DFT (r2SCAN) run on K2CdF6 (space group Fm-3m, no. 225), on the lattice of Rb2CdF6 finished: lowest zone-center optical phonon frequency (negative if imaginary) = -40.27 cm-1